First-principles data

Formula & Symmetry & Case & Functional & Remark & Result \\
\hline
ordered Hf0.5Zr0.5SeTe & P-3m1 & - & HSE12s & - & density of electronic states g(E) within roughly 0.4 eV on either side of the Fermi level 0.090 states/eV per atom \\
UCo2Si2 & Fmmm & - & DFT (LDA) & - & density of electronic states g(E) within roughly 0.4 eV on either side of the Fermi level 1.744 states/eV per atom; maximum site-projected spin moment 1.022 μ_B \\
Mo6PtGa & Pm-3 & neutral Mo vacancy defect, 32-atom simulation cell & DFT-HSE06 & - & density of electronic states g(E) within roughly 0.4 eV on either side of the Fermi level 0.545 states/eV per atom \\
half-Heusler YbPtBi & - & substitutional Al on the Pt site, substitution level 1/16 & DFT-HSE06 & doubtful & density of electronic states g(E) within roughly 0.4 eV on either side of the Fermi level 0.809 states/eV per atom \\
Au3Ag7In2 & P3m1 & neutral Au interstitial, 48-atom simulation cell & DFT-PBEsol & - & density of electronic states g(E) within roughly 0.4 eV on either side of the Fermi level 0.298 states/eV per atom \\
Y2PdIn8 & P4/mmm & - & SG4 & - & density of electronic states g(E) within roughly 0.4 eV on either side of the Fermi level 0.376 states/eV per atom \\
Ta3S4 & P63/m & - & N12 & - & density of electronic states g(E) within roughly 0.4 eV on either side of the Fermi level 0.407 states/eV per atom \\
Ti3WMo2B4 & Amm2 & neutral H interstitial defect, 30-atom simulation cell & DFT-HSE06 & - & density of electronic states g(E) within roughly 0.4 eV on either side of the Fermi level 0.224 states/eV per atom \\
ordered Zr0.5Ti0.5Zn2Al5 & P-1 & - & DFT-PBEsol & - & density of electronic states g(E) within roughly 0.4 eV on either side of the Fermi level 0.348 states/eV per atom; excess enthalpy over a mechanical mixture of C2/m TiZn2Al5 and C2/m ZrZn2Al5 5.951 meV/atom \\
Ta6WMo5 & C2/m & substitutional vanadium on the Mo site (site 3 of 3), substitution level 1/10 & DFT-r2SCAN & - & density of electronic states g(E) within roughly 0.4 eV on either side of the Fermi level 0.823 states/eV per atom \\
CaAg & Pm-3m & - & DFT-r2SCAN & - & density of electronic states g(E) within roughly 0.4 eV on either side of the Fermi level 0.652 states/eV per atom \\
FeNiGa2 & P4/mmm & substitutional Zn on the Ga site, substitution level 1/16 & DFT-HSE06 & - & density of electronic states g(E) within roughly 0.4 eV on either side of the Fermi level 0.178 states/eV per atom \\
TaMoS3Se & P3m1 & substitutional Bi on the Se site (next to 3 Ta), substitution level 1/6 & HSE06+D3(BJ) & - & density of electronic states g(E) within roughly 0.4 eV on either side of the Fermi level 0.267 states/eV per atom \\
Pt3Pd3Ge2Si & P3 & neutral Ge vacancy defect (3-fold site), 27-atom simulation cell & DFT-r2SCAN & - & density of electronic states g(E) within roughly 0.4 eV on either side of the Fermi level 0.339 states/eV per atom \\
Pd5PtB4 & C2 & - & r²SCAN+rVV10 & - & density of electronic states g(E) within roughly 0.4 eV on either side of the Fermi level 0.151 states/eV per atom \\
Sc4Ir3 & R-3m & La substituting for Sc (7-fold site), 1 in 16 & SG4 & - & density of electronic states g(E) within roughly 0.4 eV on either side of the Fermi level 0.486 states/eV per atom \\
Cu3AsS4 & P-43m & O substituting for S, 1 in 16 & DFT-r2SCAN & - & density of electronic states g(E) within roughly 0.4 eV on either side of the Fermi level 0.337 states/eV per atom \\
TiIr7 & Fm-3m & substitutional Au on the Ir site (next to 10 Ir and 2 Ti), substitution level 1/28 & DFT-r2SCAN & - & density of electronic states g(E) within roughly 0.4 eV on either side of the Fermi level 0.700 states/eV per atom \\
RuPtAl2 & P4/mmm & substitutional Pd on the Pt site, substitution level 1/8 & DFT-r2SCAN & - & density of electronic states g(E) within roughly 0.4 eV on either side of the Fermi level 0.172 states/eV per atom \\
Pd13Ni2 & P-1 & neutral Pd vacancy defect (site 4 of 7), 30-atom simulation cell & optPBE-vdW & - & density of electronic states g(E) within roughly 0.4 eV on either side of the Fermi level 1.608 states/eV per atom; spin polarization ratio near the Fermi energy -28.91 %; total magnetic moment per cell 11.08 μ_B; maximum site-projected spin moment 0.960 μ_B \\
Y2Au3Ga4Al & C222 & substitutional Hf on the Y site, substitution level 1/6 & r²SCAN+SOC & - & density of electronic states g(E) within roughly 0.4 eV on either side of the Fermi level 0.321 states/eV per atom \\
SrAu3Ag2 & P6/mmm & substitutional Li on the Au site, substitution level 1/18 & DFT-PBEsol & - & density of electronic states g(E) within roughly 0.4 eV on either side of the Fermi level 0.370 states/eV per atom \\
MgScPt4Si2 & Amm2 & neutral Si vacancy defect (6-fold site), 24-atom simulation cell & DFT-PBEsol & - & density of electronic states g(E) within roughly 0.4 eV on either side of the Fermi level 0.390 states/eV per atom \\
Hf2AlSi2 & Immm & neutral Si vacancy, 30-atom cell & DFT-r2SCAN & - & density of electronic states g(E) within roughly 0.4 eV on either side of the Fermi level 0.339 states/eV per atom \\
InSn & P-6m2 & substitutional Pb on the In site, substitution level 1/18 & DFT-HSE06 & doubtful & density of electronic states g(E) within roughly 0.4 eV on either side of the Fermi level 0.442 states/eV per atom \\
Ti3Sn & I4/mmm & substitutional Nb on the Ti site (site 1 of 2), substitution level 1/27 & DFT-r2SCAN & - & density of electronic states g(E) within roughly 0.4 eV on either side of the Fermi level 1.134 states/eV per atom \\
Nb4Pd3PtGe4 & Pm & - & DFT-r2SCAN & - & density of electronic states g(E) within roughly 0.4 eV on either side of the Fermi level 0.542 states/eV per atom; arithmetic mean of the Voigt and Reuss shear moduli 66.60 GPa; Hill-averaged Young's modulus 179.2 GPa; excess enthalpy over a mechanical mixture of Pnma NbPtGe and Pnma NbPdGe -3.152 meV/atom; Poisson's ratio νH in the Hill approximation 0.345; polycrystalline longitudinal elastic wave velocity vl 5.246 km/s \\
MgNi2O4 & C2/m & substitutional Zn on the Ni site (site 1 of 3), substitution level 1/8 & DFT-r2SCAN & doubtful: the average over energy may be far from the value at the Fermi level itself, and can even change the other way & density of electronic states g(E) within roughly 0.4 eV on either side of the Fermi level 0.162 states/eV per atom \\
IrCoPbO6 & P312 & neutral Pb interstitial, 27-atom simulation cell & DFT-r2SCAN & - & density of electronic states g(E) within roughly 0.4 eV on either side of the Fermi level 0.423 states/eV per atom \\
Ti3Ir & Immm & neutral Ti-on-Ir antisite, 36-atom simulation cell & DFT-HSE06 & - & density of electronic states g(E) within roughly 0.4 eV on either side of the Fermi level 0.755 states/eV per atom \\
Au3Cu & Pm-3m & - & PBEsol+SOC & - & density of electronic states g(E) within roughly 0.4 eV on either side of the Fermi level 0.286 states/eV per atom \\
W4AlSe8 & F-43m & substitutional Br on the Se site (4-fold site), substitution level 1/16 & GFN1-xTB (tight binding) & - & density of electronic states g(E) within roughly 0.4 eV on either side of the Fermi level 0.540 states/eV per atom \\